Simulation summary

## Sn3W2O9 in P213, (111) surface
r2SCAN results
surface energy: 0.29 J/m2

## cadmium tin telluride (CdSnTe₂) in I4̄2d
r²SCAN+rVV10 results
volume: 34.0 Å³/atom

## thorium ruthenium arsenide (ThRu₄As₁₂) in Im3̄, temperature: 300, grain: 50
Boltzmann equation in PET-MAD, on a structure that the potential relaxed and DFT didn't results
mean lattice thermal conductivity at 300 K by the Boltzmann equation in a learned potential: 3.59 W/(m K)
lattice thermal conductivity in its best direction at 300 K by the Boltzmann equation in a learned potential: 3.59 W/(m K)
lattice thermal conductivity in its worst direction at 300 K by the Boltzmann equation in a learned potential: 3.59 W/(m K)
ratio of the best direction's lattice thermal conductivity to the worst's at 300 K by the Boltzmann equation in a learned potential: 1.00
mean lattice thermal conductivity with one isotope of each element at 300 K by the Boltzmann equation in a learned potential: 3.63 W/(m K)
mean width of the phonons, as a share of their frequency, at 300 K by the Boltzmann equation in a learned potential: 1.08 %

## magnesium iridium phosphide (MgIr₂P₂) in P3₂21
PBEsol results
net moment: 0.00 μB/atom

## Ge₂Te₃ in P3̄m1
rev-vdW-DF2 results
energy of formation: -0.03 eV/atom

## barium ruthenium hydride (Ba₂RuH₆) in Fm3̄m, gap: HSE06, wavelength: 193, period: 100, width: 30, height: 150
an index that was given by hand results
remark: with an index that was given by hand
wire-grid extinction ratio at 193 nm: 59.8 dB
wire-grid transmittance at 193 nm: 28 %
film's refractive index n at 193 nm: 2.20
film's extinction coefficient k at 193 nm: 1.17

## MgGaBO₆C in R3
r²SCAN+rVV10 results
energy of formation: -2.30 eV/atom

## intermetallic W₃Mo in Fm3̄m
r2SCAN results
bulk modulus: 309 GPa